Simulation summary

We ran RPBE on r2SCAN+rVV10 geometries on a shorted capacitor of polar (Pca21) ZrO2 (001) between Ti-ended TiN(111) electrodes (8 cation planes thick, rock-salt TiN strained to fit the film, abrupt single-domain model, polarization counted from cubic fluorite, with 1/2 O added for each outermost cation at its top interface, polarized away from the top interface) (remark: not checked against measurements; a band edge is near the Fermi level in r2SCAN+rVV10, so carriers may spill into the film) and found that its out-of-plane electric field in the film (negative if it opposes the polarization) is -1.6 MV/cm.
When a C atom (in C5H5Co; bonded to H, 2 C and Co; one of 5 alike) of the adsorbed product of the step Co(C5H5)(CO)* → Co(C5H5)* + CO* (earlier: CoCp(CO)2 dissociates at its bond to CO) on bare Al(111) (coverage 0.91 per nm²) is calculated with r2SCAN ΔSCF on r2SCAN+rVV10 geometries (remark: not checked against measurements; the product may have lower forms), the core-level C 1s binding-energy shift (relative to C bonded to H, 2 C and Co in gaseous CoCp(CO)2, after adding the adsorbate-free surface's work function) is -2.31 eV, the initial-state part of the C 1s shift (relative to C bonded to H, 2 C and Co in gaseous CoCp(CO)2, after adding the adsorbate-free surface's work function) is -0.06 eV and the final-state (screening) part of the C 1s shift (relative to C bonded to H, 2 C and Co in gaseous CoCp(CO)2, after adding the adsorbate-free surface's work function) is -2.25 eV.
We ran G0W0@ωB97X-D3(BJ)//ωB97X-D3(BJ) on gaseous MgF(NH2) (name: amidofluoromagnesium) (remark: not checked against measurements) and found that its binding energy of occupied level 2 (counted from the highest, with levels of like energy grouped) is 12.9 eV, its binding energy of occupied level 3 (counted from the highest, with levels of like energy grouped) is 13.4 eV, its binding energy of occupied level 4 (counted from the highest, with levels of like energy grouped) is 14.2 eV, its binding energy of occupied level 5 (counted from the highest, with levels of like energy grouped) is 15.7 eV, its binding energy of occupied level 6 (counted from the highest, with levels of like energy grouped) is 25.4 eV and its binding energy of occupied level 7 (counted from the highest, with levels of like energy grouped) is 34.3 eV.
When a Ti atom (in C9H21O3Ti; bonded to 3 O, and to 2 O of the surface) of reacted Ti(OiPr)4 (split into C9H21O3Ti (on Mo and O) and C3H7O (on Mo)) on Mo(110)-(2×1) with 0.5 ML of O in threefold hollow sites (adsorption density 0.55 nm⁻²) is calculated with PBEsol ΔSCF on r2SCAN+rVV10 geometries (remark: not checked against measurements; other products may be lower; less sure for a transition metal in a compound), the core-level Ti 2p3/2 binding-energy shift (relative to Ti bonded to 4 O in gaseous Ti(OiPr)4, after adding the adsorbate-free surface's work function) is -0.81 eV.
We ran r²SCAN on Ru substituting for Al at the coincidence interface of NiAl(110) with Ta-terminated WC-type TaN(0001) (most stable site, one solute atom per 1.51 nm², matched at 13:20 surface cells, rotated by 16.1°, TaN strained by 1.5% and -0.6%) (remark: an idealized interface, with no sites tried inside the TaN) and found that its shortest Ru-Al distance from the solute is 2.45 Å, its shortest Ru-Ta distance from the solute is 2.47 Å, its shortest Ru-Ni distance from the solute is 2.54 Å, its Bader charge of the Ru solute is -1.25 e and its Voronoi volume of the Ru solute is 13.8 Å³.
We ran PBE0-D3(BJ)//ωB97X-D3(BJ) on the reactant complex of the gas-phase ligand exchange Mo(CH2CHCH2)Cp(CO)2 + AlH(CH3)2 → MoHCp(CO)2 + Al(CH2CHCH2)(CH3)2 (multiplicity: singlet) (remark: not checked against measurements) and found that its enthalpy at 298 K relative to the separated reactants is -51.5 kJ/mol.
We ran r2SCAN-D4/SMD//B3LYP-D4 on HF2⁻-mediated Si–O bond scission in aqueous SiF3-OZr(OH)3 (a molecular model of zirconium silicate) (3 extra explicit H2O, [etchant] = 1 M, associative pathway) (remark: this method missed its lab check; the change with temperature is unreliable; the metal has fewer neighbors than in many solids, so may react far more easily than its film; the metal may hold too few waters; forms with a further bridge, which can be much lower, were left out) and found that its log10 of the Eyring rate per bond in s⁻¹ (80 °C, 1 mol/L of etchant) is 5.1.
We ran HSE06-D3(BJ)//r2SCAN+rVV10 on the etch reaction MnCl2(s) + NH3(g) → MnCl(NH2)(g) + HCl(g) of MnCl2 in its bulk form in R-3m (remark: only r2SCAN+rVV10 has a lab check's verdict) and found that its overall reaction energy per atom removed is 3.76 eV.
When the reaction Sn(OCH3)3* + F* + Si(CH3)3(OCH3)(g) → Sn(OCH3)4* + SiF(CH3)3(g) at a top Sn atom (originally bonded to 6 F) on SnF4 surface with (001) orientation (1.65 nm² surface cell) is calculated with RPBE//r2SCAN+rVV10 (remark: not checked against measurements; a state may be metastable), the reaction energy of the ligand's uptake is 0.28 eV.
We ran rev-vdW-DF2 on the band of the Si-O stretch of OH bonded to Hf and Si (one mode per cell) at the reacting site before the step O-HfBr3* + H2S → O-HfBr2(SH)* + HBr (earlier: HfBr4 binds at O-H and loses Br as HBr) on (101) surface of α-cristobalite SiO2 with 4.9 Q³ silanols/nm² (cell area 1.6 nm²) and found that its mean length of the stretching bonds is 1.689 Å.
When AlP (F-43m) with C on 6.25% of the Al sites (1.5×10²¹ cm⁻³) (periodic array of neutral dopants, at the undoped r2SCAN lattice, no spin-orbit coupling) is calculated with r²SCAN (remark: not checked against measurements), the calculated mean energy of the majority-spin impurity band in the gap (above the valence band edge) is 1.55 eV, the calculated bottom of the majority-spin impurity band in the gap (above the valence band edge) is 1.29 eV, the calculated top of the majority-spin impurity band in the gap (above the valence band edge) is 1.64 eV, the filling of the majority-spin impurity band in the gap is 90 %, the share on C of the majority-spin impurity band in the gap is 23 % and the share on C's neighbors of the majority-spin impurity band in the gap is 41 %.
We ran r2SCAN+rVV10 on the etch step *ReF4 + *F → ReF5(g) (the Re is an adatom, and takes F from the terrace) on Re(0001) at a terrace loading of 8.6 F/nm² (1.05 nm² surface cell) (remark: the reference surface relaxed to a lower form; the surface rearranged as it relaxed) and found that its zero-point correction to the activation barrier is 0.00 eV.
When H3PO4-mediated hydrolytic Ge–Ge scission of GeH(GeH3)2-GeH3, a cluster model for germanium, in water (with 3 extra water molecules treated explicitly, 1 mol L⁻¹ etchant, direct pathway involving no adduct) is calculated with r2SCAN-D4/SMD//B3LYP-D4 (remark: this method missed its lab check; rough, as its top isn't a saddle; ωB97M-V's barriers for Ge and SiGe are far above those from measured etch rates), the Gibbs energy barrier at 25 °C (largest rise from the reactants or any minimum reached first) is 186.1 kJ/mol and the log10 of the Eyring rate per bond in s⁻¹ (25 °C, 1 mol/L of etchant) is -19.8.
When a free-standing (010) film of 6 cation layers cut from polar orthorhombic (Pca21) ZrO2 (polar axis c, 2×1 cell, bare, doped with 1 Ge for Zr per 54 Å² cell, dopants in the outermost cation layer) is calculated with LDA on r2SCAN+rVV10 geometries (remark: not checked against measurements), the solution energy (taking up rutile GeO2 and giving off monoclinic ZrO2) is -0.117 eV per Ge and the change on doping in the vacuum-level step (face near the dopants minus far face) is -0.18 eV.
We ran ωB97M-V//ωB97X-D3(BJ) on the gas-phase ion-pair formation e⁻ + CoCp(vtms) → CoCp⁻ + SiMe3(vinyl)⁺ + e⁻ (vtms: vinyltrimethylsilane) (remark: not checked against measurements; a structure keeps a stray imaginary mode) and found that its thermochemical threshold energy at 0 K is 10.30 eV.
We ran r2SCAN+rVV10 on a C atom (in C4H10Al; bonded to 2 H, C and Al; one of 2 alike) of the adsorbed product of the step O-H* + AlEt3 → O-AlEt2* + C2H6 on a-Ta2O5 (4.7 OH/nm²) (adsorption density 0.79 nm⁻²) (remark: one small patch, and a learned potential made the glass; the surface is metastable, as it has a lower form; the product may have lower forms) and found that its bond length C-H is 1.10 Å, its bond length C-C is 1.54 Å, its bond length C-Al is 1.98 Å and its height above the adsorbate-free surface's top heavy atom is 0.2 Å.
When Mo(CO)6 on OH/H-terminated Ge(100)-(2×1), one of each per dimer, with the OH groups all on one side of the dimer row (non-dissociative adsorption, θ = 0.78 nm⁻²) is calculated with rev-vdW-DF2//r2SCAN+rVV10 (remark: not checked against measurements), the adsorption energy (negative if bound) is -0.49 eV.
We ran RPBE//rev-vdW-DF2 on OOH adsorbed on Ir(111) precovered with 1.9 (Cp) per nm² (1.61 nm² cell) (remark: the same calculation in rev-vdW-DF2 missed its lab check on clean surfaces; an adsorbed state may be short-lived; the layer has a lower arrangement that the search missed) and found that its formation energy (against H2O(g) and H2(g)) is 3.69 eV.
When the reaction Rh(acac)(cod)* + O* → Rh(cod)* + CH3C(O)2CHC(CH3)O* on Rh(100) (acac: acetylacetonate, cod: 1,5-cyclooctadiene) is calculated with r2SCAN+rVV10//rev-vdW-DF2 (remark: the same calculation in rev-vdW-DF2 missed its lab check; only an estimate, as no saddle converged), the activation barrier from the separately adsorbed reactants is 0.93 eV.
When a nearest-neighbor N_O–Cl_O pair in monoclinic O2Zr in P2_1/c (charge +1, spin 1/2, on the O site with 3 Zr at a mean 2.09 Å and the O site with 3 Zr at a mean 2.09 Å, about C1 symmetry, nucleus: Zr with 6 O at 2.06 to 2.30 Å and 1 N at 2.16 Å, 2.16 Å from the atom with the most spin) is calculated with PBEsol on HSE06 geometries (remark: this charge is never the stable one; the isotropic part lacks core polarization), the axial ⁹¹Zr hyperfine coupling b (A∥ = a + 2b) is -1.71 MHz.
We ran HISS on a nearest-neighbor V_Al–Ca_Al pair in aluminum nitride (AlN) (total magnetic moment 0 μB for q = 0 and 1 μB for q = -1) (remark: a lower electronic state was found; such values missed their lab check) and found that its vertical emission energy if radiative (electron capture at charge 0) is 2.90 eV, its vertical photoionization energy (electron release from charge -1) is 5.42 eV, its vertical emission energy if radiative (hole capture at charge -1) is 1.20 eV and its vertical photoionization energy (hole release from charge 0) is 3.71 eV.
We ran DLPNO-CCSD(T)/CBS//B3LYP-D4 plus ωB97M-V/SMD solvation on the aqueous oxidation of the Si-Si bond of SiH(SiH3)2-SiH3 (a cluster model of silicon) by H2O2 (1 further explicit water, etchant at 1 mol/L, multistep oxidation) (remark: this method missed its lab check; the change with temperature is unreliable) and found that its log10 of the Eyring rate per bond in s⁻¹ (80 °C, 1 mol/L of etchant) is -11.2.
We ran r2SCAN with HSE06 band edges on Rh on Zr's site in ZrSiO4 in I41/amd (remark: such peaks were too low in GaN) and found that its emission peak if radiative (electron capture at charge 0) is 3.69 eV.
We ran r²SCAN on one impact of a neutral 50 eV Kr atom on Si(100)-(2×1), with one Cl on each dimer atom (incident along the normal, on a line that passes 1.91 Å from Si 1.2 Å below the top and 0.14 Å from Si 2.5 Å below the top, slab at 0 K, at the moment of the greatest force on the projectile) (remark: not checked against measurements; one trajectory, not a mean) and found that its potential energy (relative to the slab at rest and the projectile far away) is 17.97 eV.
We ran HSE06 on r2SCAN geometries on Ti on C's site at the 30° Shockley partial in C in Fd-3m (Burgers vector 1/6⟨112⟩, line along ⟨110⟩, glide plane (111), core structure: glide set, with its core atoms paired along the line, one defect per 10.1 Å of line) (remark: not checked against measurements) and found that its most stable charge state (at the core, Fermi level at mid-gap) is 0.00 e, its most stable charge state (in the bulk, Fermi level at mid-gap) is 0.00 e, its transition level above the bulk valence band (0/-1, at the core) is 3.87 eV, its transition level above the bulk valence band (-1/-2, at the core) is 4.42 eV and its transition level above the bulk valence band (0/-1, in the bulk) is 4.20 eV.
When H_i defect in amorphous In-Si oxide, cation ratio In:Si = 14:1 (realization no. 6 of the 152-atom cell) is calculated with DD-PBE0 + transition-state theory with r2SCAN prefactors (remark: a learned potential made the glass; the activation energy is too high, to judge by measurements on In-Ga-Zn oxides), the activation energy of the defect's diffusivity (charge +1, 100 to 400 °C) is 1.30 eV and the log10 of the diffusivity's Arrhenius prefactor in cm²/s (charge +1, 100 to 400 °C) is -1.3.
We ran ωB97M-V/SMD//B3LYP-D4 with no outer waters on aqueous [MoO2(C2HO4)2(H2O)] (distorted octahedral, singlet, ligand bound by 3 carboxyl O, protonated at carboxyl O ×2; ligand, in any protonation state: oxalate) and found that its intrinsic atomic orbital charge on Mo is 1.88 e, its mean intrinsic atomic orbital charge per oxalate ligand is -0.48 e, its mean intrinsic atomic orbital charge per oxo ligand is -0.51 e, its intrinsic atomic orbital charge on the water ligand is 0.10 e and its intrinsic atomic orbital charge on the most positive H is 0.458 e.
We ran r²SCAN on an O atom (bonded to 1 In and 2 Ga; 2.85 Å from the defect) at an O vacancy (charge +2; the missing O was bonded to 3 Ga; nearest metals Ga at 1.8 Å, Ga at 2.1 Å, Ga at 2.8 Å, In at 3.1 Å and Ga at 3.5 Å) in amorphous In-Ga oxide (In:Ga = 1:2) (remark: such values missed their lab check; a learned potential made the glass) and found that its quadrupole coupling C_Q of ¹⁷O is 5.18 MHz and its field-gradient asymmetry η is 0.72.
We ran r2SCAN with HSE06 band edges on Ir on Sc's site in cubic Sc2O3 in Ia-3 (on the 8a site with 6 O neighbours at a mean 2.12 Å, with the pure elements as reservoirs) (remark: not checked against measurements) and found that its formation energy with Fermi level in mid gap is 8.40 eV and its most stable charge with Fermi level in mid gap is 0.00 e.
We ran ωB97M-V with measured sublimation enthalpies on the reaction W(CO)6(g) + 9/2 N2H4(g) → W(s) + 6 HCN(g) + 3/2 N2(g) + 6 H2O(g) (remark: this method missed its lab check) and found that its reaction enthalpy at 298 K is -1.23 eV.
When an O atom (bonded to 2 In and 2 Ga; 2.35 Å from the defect) at an O vacancy (charge 0; the missing O was bonded to 3 In and 1 Ga; nearest metals Ga at 1.5 Å, In at 2.0 Å, In at 2.4 Å, In at 2.5 Å and Ga at 3.5 Å) in amorphous In-Ga-O with In:Ga = 1:1 is calculated with r²SCAN (remark: not checked against measurements; a learned potential made the glass; with the core hole its sign may differ), the initial-state O 1s binding-energy shift (relative to its element's mean in the defect-free film) is -0.24 eV and the initial-state O 1s binding-energy shift (relative to the same atom without the defect) is 0.16 eV.
We ran rev-vdW-DF2//r2SCAN+rVV10 on the reaction O-H* + BBr3 → O-BBr2* + HBr (first ligand exchange) on hydroxylated monoclinic-phase HfO2(-111) at 2.3 terminal plus 2.3 bridging OH per nm² (1.31 nm² supercell) (remark: not checked against measurements) and found that its reaction energy (from the separated reactants to the separated products) is -0.89 eV and its reaction energy (from the separated reactants to the separated products, at the best site found) is -2.23 eV.